{"compound": "PO2", "space_group": "Cc", "method": "HSE06", "formation energy [eV per atom]": -1.88}
{"compound": "CaTl2Pb", "space_group": "P4/mmm", "method": "PBEsol", "formation energy [eV per atom]": -0.31}
{"compound": "RbBaLaTi3O9", "space_group": "Cm", "method": "r2SCAN", "formation energy [eV per atom]": -3.33}
{"compound": "PdTl2", "space_group": "I4/mcm", "method": "PBEsol", "formation energy [eV per atom]": -0.17}